Calculated properties

| Compound | Space group | System | Theory | Remark | Result |
|---|---|---|---|---|---|
| Cu2O(100) with 5.6 bridging OH/nm² (model of native copper oxide) | - | inhibitor layer of bis(dimethylamino)dimethylsilane (bound by SiMe2(NMe2)2 + H* → SiC4H12N* + C2H7N), surface cell area 1.43 nm², 0.7 molecules nm⁻² | r2SCAN+rVV10 | - | highest occupied level of the slab relative to vacuum -3.91 eV; slab CBM position on the absolute (vacuum) energy scale -2.76 eV |
| gallium and niobium co-doped ZrO2, monoclinic P21/c polymorph, 12.5% and 12.5% of cation sites respectively | - | fully relaxed Zr24Ga4Nb4O64 supercell, one special quasi-random structure | r2SCAN+rVV10 | not checked against measurements | smallest of the three pseudocubic lattice parameters 5.085 angstrom; median of the three pseudocubic lattice parameters 5.112 angstrom; pseudocubic long-axis length 5.328 angstrom |
| RuAl | Pm-3m, cubic | suspended (100)-oriented film, 0.75 nm in thickness,, 5 atomic layers thick, Al-terminated top and bottom, top side covered with 5.6 ordered F adatoms per nm², current in the [011] direction at 300 K | r2SCAN | not checked against measurements | ballistic Landauer conductance per width 6.01 G₀/nm; G_ballistic/A 0.624 ×10¹⁵ S/m²; per-area ballistic conductance ratio (G/A)/(G/A)_bulk 0.458; electrical conductivity normalized to the bulk value for the same constant relaxation time 0.443; G_bal/G_bal,clean along the same crystal direction 1.31 |
| ZrAl | Cmcm | Zr-Al divacancy | RPBE | the same calculation in r2SCAN missed its lab check on diffusion in compounds; a lower path may exist | energy barrier for migration in the a direction, Em 0.89 eV; sum of defect formation energy and migration barrier along a, stoichiometric crystal at 300 °C 4.95 eV; Em along b 1.96 eV; total diffusion barrier along the b axis including defect formation, at stoichiometry and 300 °C 6.02 eV; migration barrier along c 0.95 eV; activation energy for diffusion along c (formation + migration), stoichiometric crystal at 300 °C 5.02 eV |